Y2Pd2In in P4/mbm by r²SCAN → mass per unit volume 7.63 g/cc, energy above the lowest-energy combination of other phases -12 meV/atom, cohesive energy Ec 4.69 eV per atom, DOS(EF) 0.51 per eV per atom
La2Pt2O7 in Fd-3m, no. 227 by r²SCAN → total magnetic moment per atom 0.00 μB/atom
InAl2N3 in P63mc by r²SCAN → mass per unit volume 4.84 g/cc, cohesive energy Ec 5.00 eV per atom
Ni8Rh3 in C2/m by r²SCAN → shear modulus of elasticity 106 GPa, Young's modulus 274 GPa
Y2AlS in Cmcm, no. 63 by isotropic Eliashberg theory in r2SCAN → isotropic Migdal–Eliashberg critical temperature 0.5 K
HgBeTe2 in I-42d, no. 122 by r²SCAN → highest principal lattice thermal conductivity (LTC) at 300 K from an r2SCAN phonon BTE calculation 1.72 W/mK, increase in κL from natural abundance to isotopically pure at 300 K in r2SCAN 0.46 %
Na2Sr3Pd in Cmmm, no. 65 by r²SCAN → heat of formation -0.23 eV per atom
SrSnO2 in Pmmn, no. 59 by ensemble Monte Carlo (on r2SCAN's valleys corrected by HSE06) (remark: with the atoms held under strain, still rising where the simulation ends) → electron peak velocity v_peak 1.38 10⁷ cm/s
Li3CrV4O8 in C2/m, no. 12 by r2SCAN+U → mass per unit volume 4.63 g/cc, energy above the lowest-energy combination of other phases 15 meV/atom
SrAg8Al4 in I4/mmm, no. 139, (111) slab by r²SCAN → γ_surf 0.99 J/m^2
Cs2TeS2 in Cmc21, no. 36, (010) slab by r2SCAN+rVV10 → γ_surf 0.29 J/m^2
YAB (YAl3(BO3)4) in R32, no. 155, element: O, site: O1 by the Bethe-Salpeter equation for an X-ray absorption spectrum (on r2SCAN's bands) (remark: at one of O's 3 sites) → O K-edge XANES first-peak cross section (BSE) 0.91 Mb
Ba3In2O6 in I4/mmm, no. 139, element: O by r2SCAN, harmonic → r2SCAN-calculated lowest optical vibrational frequency at Γ (minus sign for imaginary modes) 60 cm^-1, highest Γ-point phonon frequency without LO-TO splitting (r2SCAN) 566 cm^-1, lowest cell-doubling phonon frequency (r2SCAN, negative if imaginary) 37 cm^-1, r2SCAN imaginary soft-mode frequency (most negative value, 0 if none) 0 cm^-1, ω_max (r2SCAN) 640 cm^-1, ⟨ωph⟩ (r2SCAN) 235 cm^-1
tellurobismuthite (Bi2Te3) by HSE → calculated min. direct gap 0.85 eV; vs observed: smallest direct gap = 0.18 eV
SrGaGeH in P3m1 by r2SCAN+rVV10 → mass per unit volume 5.08 g/cc, energy above the lowest-energy combination of other phases -51 meV/atom, cohesive energy Ec 3.45 eV per atom
Sr5Bi2Te2S6 in P-3m1, temperature: 600, bands: hse06, doping: 19 by Boltzmann transport at a constant relaxation time (r2SCAN's bands fitted to HSE06's, with spin-orbit coupling) → CRTA Seebeck coefficient α at nh = 10¹⁹ cm⁻³ and T = 600 K 342 μV K⁻¹, conductivity effective mass m*c for 10¹⁹ cm⁻³ p-type doping at 600 K 1.72 m₀, Fermi surface complexity factor at a hole concentration of 10¹⁹ cm⁻³ and 600 K 0.3, maximum p-type power factor at 600 K (τ = 10 fs) 3.5 μW/(cm K²), peak thermoelectric power factor (PF) for holes along the most favourable axis at 600 K with a constant relaxation time of 10 fs 5.2 μW/(cm K²), peak σS² along the most favourable axis relative to σS² along the least favourable axis at equal p-type doping (600 K) 1000
BaCu2SnS4 in P3121, no. 152 by Boltzmann equation in r2SCAN+rVV10 → off-diagonal fraction κOD/κL at 300 K (BTE, r2SCAN) 9.45 %, lattice thermal conductivity anisotropy ratio κ_max/κ_min at 300 K (BTE, r2SCAN) 1.03, lowest directional κL at 300 K (r2SCAN, phonon BTE) 2.06 W/mK, r2SCAN Boltzmann-equation mean phonon linewidth relative to frequency at 300 K 3.85 %, κl,avg (300 K, phonon BTE, r2SCAN) 2.10 W/mK
CuInGeS4 in I-4 by HSE → calculated electronic band gap 2.41 eV
berlinite (AlPO4) in P3121 by HSE → calculated min. direct gap 7.82 eV
LiTl4F5 in I4/m, no. 87 by HSE → calculated min. direct gap 2.98 eV
ScCdIn2 in P4/mmm, no. 123 by r²SCAN → mass per unit volume 7.31 g/cc, energy above the lowest-energy combination of other phases -13 meV/atom, DOS(EF) 0.33 per eV per atom
Ta5Si3N in P63/mcm, no. 193 by the Boltzmann equation for a metal (on r2SCAN's electron-phonon coupling, with PBEsol's spin-orbit correction) → conduction-electron mean free path at 300 K calculated with r2SCAN plus any correction for spin-orbit interaction 5.4 nm, phonon-limited electrical resistivity at 300 K (r2SCAN, including any spin-orbit correction) 40.96 μΩ·cm, line resistivity at 8 nm linewidth and 300 K (square cross-section, r2SCAN with any spin-orbit coupling correction) 39.0 μΩ·cm, τ_Drude (300 K, r2SCAN, SOC-corrected where applicable) 9.7 fs, ρ_max/ρ_min over directions (r2SCAN, SOC-corrected where applicable) 1.95, r2SCAN electron-phonon resistivity at 300 K in the lowest-resistivity direction, including any SOC correction 27.67 μΩ·cm
TiSn3O8 in Immm, no. 71 by r2SCAN+rVV10 → total magnetic moment per atom 0.00 μB/atom
Cu2ZnGeTe4 in I-42m, no. 121, temperature: 300 by Boltzmann equation in r2SCAN → r2SCAN Boltzmann-equation mean phonon linewidth relative to frequency at 300 K 1.12 %, off-diagonal fraction κOD/κL at 300 K (BTE, r2SCAN) 0.91 %
Hf6RuSb2 in P-62m, no. 189 by r²SCAN → mass per unit volume 12.45 g/cc, energy above the lowest-energy combination of other phases 15 meV/atom, cohesive energy Ec 6.05 eV per atom, DOS(EF) 0.64 per eV per atom
Cs2HfS3 in Cmcm, no. 63 by Boltzmann equation in r2SCAN+rVV10 → off-diagonal fraction κOD/κL at 300 K (BTE, r2SCAN) 15.34 %, lattice thermal conductivity anisotropy ratio κ_max/κ_min at 300 K (BTE, r2SCAN) 2.77, lowest directional κL at 300 K (r2SCAN, phonon BTE) 0.45 W/mK, r2SCAN Boltzmann-equation mean phonon linewidth relative to frequency at 300 K 5.56 %, direction-averaged lattice thermal conductivity κL at 300 K from dispersion-corrected r2SCAN 0.70 W/mK
Mg2HgCdSe4 in I-42m, no. 121 by ensemble Monte Carlo (on r2SCAN's valleys corrected by HSE06) → electron drift velocity reduction from E_peak to 2E_peak 28 %, electron peak velocity v_peak 1.67 10⁷ cm/s, applied field needed to bring electrons to 90% of their highest drift velocity 35 kV/cm, MC-simulated electron mobility μn along the applied field 470 cm2/V·s, field E_peak of maximum electron drift velocity 46 kV/cm, mean electron energy ⟨E⟩ (F = 100 kV/cm) 0.851 eV
ThCr2Si2-type BaPd2As2 in I4/mmm by r²SCAN → average volume per atom 21.3 Å³ per atom
B2 RuAl, (110) slab by r²SCAN → γ_surf 2.44 J/m^2
ZrNbSi in I4/mmm, no. 139, (001) slab by GGA-PBEsol → γ_surf 2.07 J/m^2
Hg5TeSe4 in I-4 by r²SCAN → mass per unit volume 7.84 g/cc, energy above the lowest-energy combination of other phases 8 meV/atom, cohesive energy Ec 1.71 eV per atom, DOS(EF) 0.01 per eV per atom
CsCd4P3 in P4/mmm, no. 123, temperature: 900, bands: hse06, doping: 19 by Boltzmann transport at a constant relaxation time (r2SCAN's bands fitted to HSE06's, with spin-orbit coupling) → S (ne = 10¹⁹ cm⁻³, T = 900 K, constant τ) -389 μV K⁻¹, electron inertial (conductivity) effective mass at 900 K for n = 10¹⁹ cm⁻³ 0.33 m₀, Fermi surface complexity factor at an electron concentration of 10¹⁹ cm⁻³ and 900 K 3.0, doping-optimized n-type power factor at 900 K for a 10 fs scattering time 61.9 μW/(cm K²), peak thermoelectric power factor (PF) for electrons along the most favorable axis at 900 K with a constant relaxation time of 10 fs 86.5 μW/(cm K²), n-type power factor anisotropy at 900 K (best-axis peak over worst-axis value at the same doping) 6.0